First-principles data

At the HSE06 level, RuRh₂Co (P4/mmm) shows a density of states within about 0.2 eV of the Fermi level of 0.575 states/eV per atom, a spin polarisation near the Fermi level of -27.69 % and a largest spin moment on one atom of 2.378 μB.

According to LDA+SOC, a sheet of TiSe2 (P63/mmc) (3 layers) has a density of states within about 0.2 eV of the Fermi level of 0.428 states/eV per atom.

At the PBEsol level, TaNbWRu(110) (F4̄3m) (6.7 Å thick film) (remark: doubtful) shows a density of states within about 0.2 eV of the Fermi level of 1.024 states/eV per atom.

At the PBEsol level, V₃Mo₃Sb₂(101̄0) (R32) (8.1 Å thick film) shows a density of states within about 0.2 eV of the Fermi level of 0.929 states/eV per atom.

At the HISS+SOC level, Ru₂PtCuAl₂(100) (Cmmm) (8.3 Å thick film) shows a density of states within about 0.2 eV of the Fermi level of 0.473 states/eV per atom.

At the WC level, La₂PAs (P4/mmm) shows a density of states within about 0.2 eV of the Fermi level of 0.104 states/eV per atom.

At the HISS level, Cu₃InSe₄(100) (I4̄2m) (11.2 Å thick film) shows a density of states within about 0.2 eV of the Fermi level of 0.374 states/eV per atom.

According to r2SCAN, CaAuZn₃(110) (Cmcm) (15.3 Å thick film) has a density of states within about 0.2 eV of the Fermi level of 0.436 states/eV per atom.

According to r2SCAN+SOC, NbWMo₄(100) (Cmm2) (4.7 Å thick film) has a density of states within about 0.2 eV of the Fermi level of 0.997 states/eV per atom.

At the WC level, hcp tin(112̄0) (11.8 Å thick film) (remark: doubtful) shows a density of states within about 0.2 eV of the Fermi level of 0.593 states/eV per atom.

According to r2SCAN, the (11-20) surface of Pd2Te3 (R-3m) (6.0 Å film) has a density of states within about 0.2 eV of the Fermi level of 0.541 states/eV per atom.

At the optB88-vdW level, Pd₈AgZn₂(001) (Immm) (11.9 Å thick film) shows a density of states within about 0.2 eV of the Fermi level of 0.993 states/eV per atom.

At the r2SCAN level, Hf₂CuZn₆(101̄0) (P3̄m1) (9.2 Å thick film) shows a density of states within about 0.2 eV of the Fermi level of 0.564 states/eV per atom.

According to r2SCAN, YbAl₂Si₂(112̄0) (P3̄m1) (12.4 Å thick film) (remark: doubtful) has a density of states within about 0.2 eV of the Fermi level of 1.419 states/eV per atom.

According to HISS, Sc₅ZrRu₆(001) (Immm) (20.2 Å thick film) has a density of states within about 0.2 eV of the Fermi level of 0.457 states/eV per atom.

According to r2SCAN+D3(BJ), Hf₂Pt₃ (I4/mmm) has a density of states within about 0.2 eV of the Fermi level of 0.423 states/eV per atom.